- Ge-O bond-breaking step in wet etching of GeO2 (modeled by the Ge(OH)3-OGe(OH)3 cluster) by liquid water, in neat water with 3 additional explicit waters, associative route: PBE0-D3(BJ)/SMD//B3LYP-D4 (remark: this method missed its lab check) Gibbs energy barrier at 25 °C (largest rise from the reactants or any minimum reached first) 49.1 kJ/mol, log10 of the Eyring rate per bond in s⁻¹ (25 °C, in pure water) 4.2